## atomic helium (one atom) on free-standing pristine ML 1H-MoSe2
HSE06-D3(BJ) on r2SCAN+rVV10 geometries results
remark: r2SCAN+rVV10 missed its lab check on the few such cases measured; partly strain, at r2SCAN+rVV10's lattice constant
transition-state energy ETS for crossing the membrane, relative to the free gas: 4.57 eV
diffusion barrier through the sheet, starting from the physisorption site: 4.60 eV
maximum energy along the penetration path relative to the in-pore well: 0.43 eV

## single Si atom adsorbed on monolayer 1T-PtSe2
r2SCAN+rVV10 results
remark: the adatom is metastable, as it's lower once it enters or rearranges the surface
d_min(adatom–Pt) at the lowest-energy adsorption site: 2.34 Å
height above the topmost atom of the clean surface at the most stable adsorption site: 0.94 Å
Bader charge in the most favourable adsorption site: 1.04 e
adatom spin moment magnitude (Hirshfeld) at the preferred adsorption site: 0.00 Bohr magnetons

## wurtzite OZn, complex of Zn-site Cu and O-site N, charge -1, spin 1/2, about C3v symmetry, nucleus: Zn with 4 O at 1.95 to 1.99 Å, 3.22 Å from the atom with the most spin, mean of 6 alike
HSE06 results
remark: the isotropic part lacks core polarization
⁶⁷Zn A-tensor principal value closest to zero: -0.74 MHz
⁶⁷Zn principal hyperfine coupling constant (intermediate in magnitude): -0.99 MHz
⁶⁷Zn HFC tensor eigenvalue of greatest magnitude: -1.04 MHz

## amorphous In-Ga-O with In:Ga = 3:1, O atom (of a hydroxyl; neighbours Ga at 2.05 Å (which has 5 O), In at 2.20 Å (6 O), In at 2.47 Å (5 O); H at 1.000 Å; 1.0 Å from the defect) at interstitial H (charge +1; as a hydroxyl; nearest metals Ga at 2.4 Å, In at 2.6 Å, In at 2.7 Å, In at 2.9 Å and In at 3.1 Å)
LAK on r2SCAN geometries results
remark: such values missed their lab check; a learned potential made the glass
¹⁷O quadrupole coupling constant (C_Q): -4.77 MHz
asymmetry parameter η of the electric field gradient tensor: 0.65

## BN (space group F-43m), C on B's site next to a vacancy of B, charge -1, Cs symmetry, atom: the defect's C, with 4 N as neighbours
r2SCAN results
largest eigenvalue of the on-site force-constant matrix (all other atoms held fixed): 47.2 eV/Å²
on-site IFC (intermediate axis, other atoms fixed): 37.5 eV/Å²
on-site IFC (softest axis, other atoms fixed): 29.9 eV/Å²

## Hf(HN(CH3)2)(N(CH3)2)2(NH2)Cp adsorbed on Hf/N-terminated HfN(100)
rev-vdW-DF2 results
net atoms-in-molecules (AIM) charge of the adsorbate: -0.90 e
work function shift on adsorption at 1 adsorbate per 1.54 nm²: -0.59 eV
highest harmonic wavenumber of the adsorbate: 3390 cm⁻¹

## monoclinic ZrO2 (space group P21/c), Ta on Zr's site next to interstitial H, charge -1, spin 1/2, about C1 symmetry, nucleus: Zr with 7 O at 2.07 to 2.26 Å, 3.53 Å from the atom with the most spin
PBEsol on HSE06 geometries results
remark: hardly checked against measurements for such a metal; the isotropic part is numerically unsure by about 3 MHz; the isotropic part lacks core polarization
⁹¹Zr isotropic hyperfine coupling constant: -6.42 MHz

## polar orthorhombic (Pca21) ZrO2 with V on 6.25% of the cation sites and N on 3.12% of the anion sites, stress-free, one quasi-random Zr30V2O62N2 cell
HSE06 on r2SCAN+rVV10 geometries results
remark: not checked against measurements
theoretical VBM–CBM gap (counting any defect levels): 3.7 eV

## single interstitial Pt atom in a-Al2O3, q = +2, EF = Eg/2 above the VBM, average of the lowest-energy sites of all cells
PBEsol on r2SCAN geometries results
remark: not checked against measurements; a learned potential made the glass
solution energy with bulk platinum as the reference state: 3.65 eV
solution energy relative to an isolated Pt atom: -2.76 eV

## alpha-Al2O3 (space group R-3c, rhombohedral), complex of Al-site Mg and Al-site Mg, q = -1, S = 1/2, approximately C1 symmetry
r2SCAN on HSE06 geometries results
N↑ − N↓ summed over all Al atoms: -0.01 electrons
N↑ − N↓ summed over all Mg atoms: 0.00 electrons
N↑ − N↓ summed over all O atoms: 1.01 electrons

## ordered Mg0.5Zn0.5Se (space group P-4m2, tetragonal), Zn-site Ca, ordered alloy, under the most favorable growth conditions for the defect, Δμ_Ca = -4.58 eV and Δμ_Zn = -1.59 eV relative to the elemental phases
r2SCAN+rVV10 with HSE06 band edges results
remark: not converged with the cell's size; not checked against measurements
charge-state +2 formation energy (EF at the VB maximum): 1.50 eV
charge-state 0 formation energy (EF at the VB maximum): 1.01 eV
formation energy ΔEf with the Fermi level at the center of the bandgap: 1.01 eV

## near-surface S diffusion into the Si-terminated PtSi(011) slab, cell axes with b < a < c, 1.3 S/nm², from the most stable site within the top 2.37 Å to the most stable site 2.37–4.73 Å below the surface
BEEF-vdW on rescaled rev-vdW-DF2 geometries results
remark: not checked against measurements; a host atom moved far off its site; metastable, as a structure with a displaced host atom lies lower; the saddle leads to a state with a displaced host atom; not the effective barrier, as the route passes a lower minimum that would trap the atom
transition-state energy relative to the initial state, excluding zero-point energy: 0.92 eV

## formation of Si(OH)4 and ZrF4 from HF and ZrF3(OSi(OH)3) in an aqueous medium, in pure water, 1 M undissociated molecules, continuum solvation only
ωB97M-V/C-PCM//B3LYP-D4 results
remark: checked against only a few measurements
ΔG of reaction (25 °C): -31.5 kJ mol⁻¹

## vapor-phase conversion of ScBr3 to Sc(CH3CH(CH3)O)Br2 by protonolysis with CH3CH(CH3)OH (byproduct HBr)
ωB97X-D3(BJ) results
bond length r(Sc–Br) (reactant 1, reacting bond): 2.41 Å
MBO(Sc–Br) for the reacting bond in the first reactant: 1.12
Hirshfeld stockholder charge of the first reactant's scandium atom: 0.59 e
reacting H-O bond distance in reactant 2: 0.96 Å
Mayer bond index for the H-O bond that reacts in the second reactant: 0.98

## diffusion of O along the boundary of a Σ7 (321)[-111] symmetric tilt bicrystal of fcc Ir
r2SCAN results
remark: this method missed its lab check
diffusion activation energy along [-111], including any defect formation: 1.20 eV
diffusion activation energy along [1-45], including any defect formation: 1.56 eV
change in diffusion activation energy from bulk to boundary (direction of lowest activation energy): -1.66 eV
activation energy in the easiest direction minus the bulk value, plus the segregation energy: -2.78 eV

## amorphous In-Ga-O with In:Ga = 1:1, O atom (bonded to 3 In and 1 Ga; 3.14 Å from the defect) at an O vacancy with one H 2.5 Å away (charge -1; as H on metal; the missing O was bonded to 3 In; the metals nearest to the vacant site are In at 1.6 Å, In at 1.9 Å, In at 2.2 Å, Ga at 3.2 Å and In at 3.5 Å)
r2SCAN results
remark: not checked against measurements; a learned potential made the glass; metals trap two of the electrons, and in HSE06 such forms are almost never as stable as charge +1; without the cell's charged background, about 0.2 eV higher per unit of positive charge; with the core hole its sign may differ
ΔEB(O 1s, initial state) with respect to the pristine-film O average: -0.01 eV
initial-state O 1s core-level shift (CLS) from the same atom's binding energy in the pristine structure: -0.12 eV

## isolated neutral Hf–Tl diatomic system, state: lowest found, energy reference: free atoms
scalar-relativistic MP2 results
remark: not checked against measurements; lacks spin-orbit coupling, which matters here
interaction potential at an internuclear distance of 1.2 Å: 133.7 eV
interaction potential at an internuclear distance of 1.3 Å: 88.20 eV
interaction potential at an internuclear distance of 1.4 Å: 58.86 eV
interaction potential at an internuclear distance of 1.5 Å: 39.63 eV
interaction potential at an internuclear distance of 1.8 Å: 11.73 eV
interaction potential at an internuclear distance of 2 Å: 4.697 eV

## H-terminated Si(111) (one H per surface Si atom), band of the bend of SiH bonded to three Si (8 modes per cell) at the reacting site after the step Si-H* + SiMe3(NMe2) → Si-SiMe3* + HNMe2, 1.2 nm² surface cell
rev-vdW-DF2 results
remark: the product may have lower forms
intensity-weighted ⟨ν̃_harm⟩: 613 cm⁻¹

## beta-Ga2O3 (space group C2/m, monoclinic), complex of Ga-site Zn and Ga-site Zr, charge +1, spin 1/2, on the Ga site with 4 O at a mean 1.84 Å and the Ga site with 6 O at a mean 2.00 Å, about C1 symmetry, nucleus: Zr with 6 O at 1.97 to 2.21 Å, part of the defect, 4.67 Å from the atom with the most spin
HSE06 results
e²qQ/h (⁹¹Zr): -43.1 MHz
ηQ: 0.71
spin density integrated over the atom's Voronoi cell: 0.000 electrons

## O vacancy near the interface between amorphous Al2O3 and monolayer WSe2, Al2O3 on top, z = 1.7 Å into a-Al2O3 (z = 0 at interface 1), bonding neighbors: 3 Al
HISS results
remark: one site in one model; shallow levels aren't counted; a lower structure may be missing
ground-state charge for an electron chemical potential at the VBM of monolayer WSe2: 2 e
q_stable (EF = E_CBM of monolayer WSe2): 0.00 e

## amorphous In-Zn-O with In:Zn = 1:2, Zn atom (bonded to 4 O; 3.92 Å from the defect) at interstitial H (charge +1; as a hydroxyl; nearest metals In at 2.5 Å, In at 2.5 Å, In at 2.6 Å, In at 2.7 Å and In at 3.5 Å)
HSE06 on r2SCAN geometries results
remark: such values missed their lab check; a learned potential made the glass; includes a lasting rearrangement of the glass
C_Q(⁶⁷Zn): -25.8 MHz

## amorphous In-Ga oxide (In:Ga = 1:5), Ga atom (with a share of the trapped electrons; neighbours O at 1.80, 1.92 and 2.10 Å; nearest metal Ga at 2.45 Å; 1.82 Å from the defect) at an O vacancy holding one H (charge -1; as H on metal; the missing O was bonded to 1 In and 2 Ga; nearest metals Ga at 1.3 Å, Ga at 1.8 Å, In at 2.4 Å, Ga at 3.1 Å and Ga at 3.6 Å)
r2SCAN results
remark: not checked against measurements; a learned potential made the glass; the structure isn't a minimum in HSE06; it may ionize in a larger cell; metals trap two of the electrons, and in HSE06 such forms are almost never as stable as charge +1; without the cell's charged background, about 0.2 eV higher per unit of positive charge; with the core hole its sign may differ
ΔEB(Ga 1s, initial state) with respect to the pristine-film Ga average: -1.00 eV
initial-state Ga 1s core-level shift (CLS) from the same atom's binding energy in the pristine structure: -0.55 eV

## Ge(100)-(2×1), with one SH and one H on each dimer, and every SH on the same side of the row, band of the S-H stretch of weakly hydrogen-bonded SH bonded to Ge (one mode per cell) at the reacting site after the step S-H* + MoO2Cl2 → S-MoO2Cl* + HCl, 1.3 nm² cell
rev-vdW-DF2 results
remark: the product may have lower forms
mean bond distance of the stretching bonds: 1.362 Å

## amorphous phase of GeSe, reaction Ge-Se + HF → Ge-F + H-Se of one molecule with one Ge-Se bond, attack on Ge bonded to 4 Se, cleaving one typical 2.4 Å bond to Se that bridges 2 Ge at 98°
r2SCAN+rVV10 results
remark: a learned potential made the glass; the highest of 2 saddles
transition-state ΔZPE with respect to the free molecule and the bare glass: -0.06 eV

## (111) face of bare rhodium, ordered monolayer of the carboxylic acid C11H5F17O2 (R-COOH → RCOO* + ½ H2, R = 1H,1H,2H,2H-perfluorodecyl), 3.22 molecules/nm², 2 per cell
rev-vdW-DF2 results
remark: this kind of calculation missed its lab check
monolayer thickness d between the uppermost atoms of the uncoated substrate and of the molecules, neglecting H: 14.4 Å

## interstitial O near the interface of SiO2 on Si0.5Ge0.5(001) strained to Si, 2.4 Å into the amorphous SiO2 from interface 1, bonded to 2 Si at charge 0, bonded to 2 Si at charge -2
HSE06 results
remark: one site in one model; one charge is only metastable; includes a wider rearrangement of the stack; the defect moves or rebonds away from this site; not converged with the cell's size; its depth differs with its charge; this method missed its lab check; includes rebonding
ΔQ = (Σ mi ΔR_i²)^½ between charge states -1 and -2: 19.9 amu^½ Å

## In-Ga-Zn oxide (amorphous, 1:3:6 metal atomic ratio), O atom (bonded to 1 Ga and 2 Zn at 1.84 to 1.94 Å), pristine, quenched model 7
r2SCAN results
remark: such values missed their lab check; a learned potential made the glass
¹⁷O quadrupole coupling constant (C_Q): 3.16 MHz
asymmetry parameter η of the electric field gradient tensor: 0.39

## Sn-alloyed polar Pca2₁ Hf0.5Zr0.5O2 with Sn on 6.25% of cation sites, (111)-oriented film at -2% biaxial strain, single Hf15Zr15Sn2O64 special quasirandom structure
r2SCAN+rVV10 results
mean Born effective charge on Sn atoms: 4.60 e
mean Born effective charge on Hf atoms: 5.23 e
mean Born effective charge on Zr atoms: 5.33 e
mean Born effective charge on O atoms: -2.62 e

## the gas-phase dissociative ionization e⁻ + Sn(NMe2)3 → Sn(NMe2)2 + NMe2⁺ (rearranged) + 2 e⁻
r2SCAN-D4//ωB97X-D3(BJ) results
remark: not checked against measurements
thermodynamic threshold (T = 0 K): 6.81 eV

## C (space group Fd-3m, cubic), substitutional N on the C site at the (111) intrinsic stacking fault, q = +1
r2SCAN (VASP) results
remark: not checked against measurements
E_seg at the site nearest the fault plane, negative for binding: 0.020 eV
segregation energy at the lowest-energy site near the fault (negative = bound): 0.009 eV

## β-Si3N4(0001) with 6.0 NH2 and 6.0 NH per nm², reaction N-SiH(NH2)2* + NH3 → N-Si(NH2)3* + H2 (co-reactant's ligand exchange; following N-H* + SiH2Cl2 → N-SiH2Cl* + HCl and then N-SiH2Cl* + NH3 → N-SiH2(NH2)* + HCl and then N-SiH2(NH2)* + NH3 → N-SiH(NH2)2* + H2; the grafted Si is bonded to one NH of the surface), 1.50 nm² cell
rev-vdW-DF2//r2SCAN+rVV10 results
remark: r2SCAN+rVV10 missed its lab check on barriers; a higher saddle may lie on the way
forward barrier from the adsorbed state: 1.60 eV
transition-state energy relative to the separated reactants: 1.25 eV
reverse activation barrier Ea,r with respect to the adsorbed products: 1.80 eV

## six-coordinate site of α-AlF3(01-12), reaction Al(NMe2)2* + F* + HNMe2(g) → Al(NMe2)3* + HF(g) at a top Al atom (originally bonded to 6 F), 1.92 nm² supercell
HSE06-D3(BJ)//r2SCAN+rVV10 results
remark: not checked against measurements; a state may be metastable
reaction energy for uptake of the ligand: 1.00 eV